Computed values

Al2NP (space group P3m1, no. 156), biaxially strained by +1% in the (0001) plane, cell otherwise fixed by PET-OMAD-S (machine-learned potential) → energy relative to the unstrained cell 2.274 meV/atom, mean in-plane stress, positive in tension 2.381 GPa